First-principles data

[r²SCAN+rVV10] vacuum-separated HfO₂ (010) slab containing 6 cation layers and constructed from the monoclinic structure (space group P21/c), double-sided HCl adsorption, 1 per side per 26 Å² cell (remark: not checked against measurements): mean bond length in cation plane 1 from each surface, averaged over both sides = 2.162 Å, mean bond length in cation plane 2 from each surface, averaged over both sides = 2.121 Å, mean bond length in cation plane 3 from each surface, averaged over both sides = 2.125 Å
[r²SCAN+rVV10] freestanding Hf₀.₅Zr₀.₅O₂ membrane with (010) faces and 6 cation layers, derived from the polar oIII polymorph (Pca2_1), c-axis polarization, alternating hafnium and zirconium planes, H₂O uptake of 3 per 27 Å² per side (remark: not checked against measurements): mean bond length in cation plane 1 from each surface, averaged over both sides = 2.135 Å, mean bond length in cation plane 2 from each surface, averaged over both sides = 2.141 Å, mean bond length in cation plane 3 from each surface, averaged over both sides = 2.140 Å
[r²SCAN+rVV10] free-standing (100) slab of tetragonal (P42/nmc) ZrO₂ with 8 cation layers, HCl adsorbed on both surfaces at 3 per 37 Å² each, indexed to lattice parameters 3.6, 3.6 and 5.2 Å (remark: not checked against measurements): mean bond length in cation plane 1 from each surface, averaged over both sides = 2.211 Å, mean bond length in cation plane 2 from each surface, averaged over both sides = 2.184 Å, mean bond length in cation plane 3 from each surface, averaged over both sides = 2.165 Å, mean bond length in cation plane 4 from each surface, averaged over both sides = 2.160 Å